DFT results

La6NiCl11 (space group C2/m) by DFT-HSE06 => calculated E_g 0.41 eV
MgPtSn (space group F-43m) by DFT-r2SCAN => calculated E_g 0.00 eV
Fe7Ni (space group Im-3m) by DFT-r2SCAN => calculated E_g 0.00 eV
KLiMnI4 (space group I-4) by DFT-HSE06 => calculated E_g 4.04 eV
Sc6P2Te3S (space group C2/m) by DFT-HSE06 => calculated E_g 0.00 eV
ScIrPdGa (space group I-4m2) by DFT-r2SCAN => calculated E_g 0.00 eV
BaAg2S2 (space group Pnma) by DFT-HSE06 => calculated E_g 1.38 eV
Mn2Zn6Ge (space group C2/m) by DFT-r2SCAN => calculated E_g 0.00 eV